With r2SCAN+SOC, we obtain for AsPSnZn [#160] (remark: The undoped crystal's own electrons and holes change the coefficient by 10 μV/K or more up to 10¹⁹ per cm³ at 600 K and up to 10¹⁹ at 900 K, and the second set's often at heavier doping and lower temperature too. Those values, of which some even have their sign reversed, hang on the gap, and on giving electrons and holes the same relaxation time. r2SCAN usually makes a gap too narrow. HSE06 gives these bands a gap of 0.57 eV) a undoped carriers of each sign (300 K) of 3.2e+16 per cm³, a undoped carriers of each sign (600 K) of 1.1e+18 per cm³ and a undoped carriers of each sign (900 K) of 6.5e+18 per cm³.